First-principles data

Compound	System	Functional	Remark	(0/-1) charge transition level above the a-La2O3 VBM [eV]
V_O near the a-La2O3/a-SiO2 interface	within a-La2O3, 6.1 Å beyond interface 1, first shell of 4 La	HISS	one site in one model; the glass itself may hold the carrier; includes a wider rearrangement of the stack; the same calculation in HSE06 missed its lab check	4.46